Task: estimate the rev-vdW-DF2 result for NH adsorbed on Rh(111) precovered with 6.0 NH per nm² (1.01 nm² cell) (remark: this method missed its lab check on clean surfaces).
Answer: ΔE$_f$ [NH$_3$(g)/H$_2$(g) reference] 0.43 eV and ΔE$_{ads}$ relative to the clean surface (positive = weaker adsorption) 0.68 eV

Q: What does one-shot HSE06 on r²SCAN+rVV10 orbitals and geometries give for a freestanding (001)-oriented ZrO$_2$ thin film 6 cation layers thick, cut from the ferroelectric orthorhombic Pca2_1 phase (polar axis c, with 2 × (F⁻ added on the positive face and O replaced by F on the negative face) per 27 Å² cell, faces named by its polarization as cut) (remark: not checked against measurements)?
A: The total energy of the corresponding bulk phase relative to the bulk m-phase (P21/c) is 62.4 meV per cation.